DFT results

When Ta4CuPt3Al8 (space group Immm) is calculated with GGA-PBE (remark: doubtful: the cell and its end members may not have kept one structure), the energy of mixing from TaCuAl2 and TaPtAl2 in the I4/mmm structure is 12.21 meV/atom.